When Pd2Au3Sn2 (C2/m) is calculated with vdW-DF3-opt2 (remark: doubtful: it includes the strain energy of another functional's geometry), the formation energy from the elements is -0.24 eV per atom.

When CoMgSc₂(1 1 0) (P4/mmm, no. 123) (6.6 Å film) is calculated with r²SCAN, the spin polarization near the Fermi level is -12.72 % and the maximum local spin moment is 1.210 Bohr magnetons.

When Ca₃In₃Mg₂ (Immm, no. 71) is calculated with PET-OMat-S (machine-learned potential), the lowest optical-branch frequency at the BZ center (negative for an imaginary mode) is 60.80 cm-1.

We ran r²SCAN on the Bi_As defect (site 1 of 2) in As₄S₃SiY₈ (R3̄m, no. 166) (1 in 8) and found that its substitution energy E_sub is 1.94 eV.

When CoFePt(1 1 0) (I4mm, no. 107) (7.6 Å film) is calculated with HSE, the calculated E_gap is 0.00 eV.

When PdRhY₂ (I4/mmm, no. 139) is calculated with r²SCAN, the ρ_calc is 7.784 g/cc, the mean nearest-neighbour distance is 2.993 Å and the Y–neighbour distance averaged over the 8 closest atoms is 2.993 Å.

We ran PET-MAD-S 1.6 (machine-learned potential) on the Sb_Ru defect in hexagonal close-packed Ru (1 in 36) and found that its substitution energy E_sub is 0.63 eV.

We ran HSE on MgO₃Zr(112̄0) (R3̄, no. 148) (8.0 Å film) and found that its surface energy per unit area is 1.55 J/m².

When AgCl₆Cs₂Fe double perovskite is calculated with MACE-MPA-0 (machine-learned potential) (remark: not the ground state), the aggregate compressional wave velocity VP is 3.069 km s⁻¹, the polycrystalline shear wave velocity is 1.555 km s⁻¹ and the Debye temperature from elastic constants is 171.8 K.

We ran optB88-vdW on Mo3TeSSe4 (Cm) (remark: doubtful: it includes the strain energy of another functional's geometry) and found that its mixing energy relative to Mo₃S₂Se₄ and Mo₃Te₂Se₄ in the Cm structure is -1.190 meV/atom.

When Mo₄Rh₅Zn(1 0 1) (P4/mmm, no. 123) (5.4 Å film) is calculated with HISS, the density of states N(E) averaged over approximately EF ± 0.2 eV is 0.569 states/eV per atom.

When the P_V defect in O₈Sr₃V₂ (R3̄m, no. 166) (1 in 8) is calculated with HSE, the lattice constant a is 5.606 Å, the unit-cell edge length c is 20.00 Å, the doped-site bond distance d_avg, averaged over the 4 nearest neighbours is 1.545 Å and the relative change in volume per atom is -1.139 %.